Simulation summary

* α-cristobalite SiO2(101) surface with 4.9 single silanol groups per nm², N atom (in CH6AlN2; bonded to 2 H and N, and to Si of the surface) of the adsorbed product of the step O-AlMe2* + N2H4 → O-AlMe(NHNH2)* + CH4 (earlier: AlMe3 monomer binds at O-H and loses Me as CH4), adsorbed at an areal density of 0.61/nm²: HSE06 ΔSCF on r²SCAN+rVV10 geometries (remark: its lab check passed, but had no case like this; the product may have lower forms) BE(N 1s) relative to E_vac of the surface prior to adsorption (single-line experimental calibration) 407.18 eV
* β-Si3N4(0001) slab terminated by 6.0 NH2 and 6.0 NH per square nanometer of surface, surface N atom (bonded to 2 H and Si, and to Zr of the adsorbate; 0.1 Å above the adsorbate-free surface's top heavy atom) beside the adsorbed product of the step N-Zr(NEtMe)3* + NH3 → N-Zr(NH2)(NEtMe)2* + HNEtMe (earlier: Zr(NEtMe)4 binds at N-H and loses NEtMe as HNEtMe), adsorbed at an areal density of 0.67/nm²: HSE06 ΔSCF on r²SCAN+rVV10 geometries (remark: its lab check passed, but had no case like this; the product may have lower forms) BE(N 1s) relative to E_vac of the surface prior to adsorption (single-line experimental calibration) 402.60 eV, XPS chemical shift of N 1s from the substrate component 2.17 eV
* bare monoclinic-phase HfO2 (-111) substrate, N atom (in C6H18N3Zr; bonded to 2 C and Zr) of the adsorbed product of the step Zr(NMe2)4 → Zr(NMe2)3* + NMe2*, adsorbed at an areal density of 0.76/nm²: r²SCAN ΔSCF on r²SCAN+rVV10 geometries (remark: its lab check passed, but had no case like this; the product may have lower forms) BE(N 1s) relative to E_vac of the surface prior to adsorption (single-line experimental calibration) 403.05 eV
* TiN(111) covered by 2/3 ML O + 1/3 ML OH, both on the N sites that continue the bulk lattice, N atom (in C12H35HfN4; bonded to 2 C and Hf) of reacted Hf(NEtMe)4 (turned into C12H35HfN4 (with H3 from the slab, on O)), adsorbed at an areal density of 0.62/nm²: PBEsol ΔSCF on r²SCAN+rVV10 geometries (remark: its lab check passed, but had no case like this; an idealized termination; other products may be lower; the hole is probably overscreened in this small cell; a charge-transfer final state, so the main line may lie higher) N 1s binding energy (referenced to the Fermi level, calibrated to one measured line) 399.58 eV, XPS chemical shift of N 1s from the substrate component 2.15 eV
* clean (10-10)-oriented GaN surface, surface N atom (bonded to 3 Ga, and to C of the adsorbate; 0.1 Å below the adsorbate-free surface's top heavy atom) beside intact adsorbed Mo(CO)6, adsorbed at an areal density of 1.01/nm²: HSE06 ΔSCF on r²SCAN+rVV10 geometries (remark: its lab check passed, but had no case like this) BE(N 1s) relative to E_vac of the surface prior to adsorption (single-line experimental calibration) 402.90 eV, XPS chemical shift of N 1s from the substrate component 1.11 eV
* bare (111)-oriented copper surface, N atom (bonded to 2 C and W, and to Cu of the surface; one of 2 alike) of intact adsorbed W(NtBu)2(NMe2)2, adsorbed at an areal density of 0.67/nm²: r²SCAN ΔSCF on r²SCAN+rVV10 geometries (remark: its lab check passed, but had no case like this) N 1s binding energy (referenced to the Fermi level, calibrated to one measured line) 398.66 eV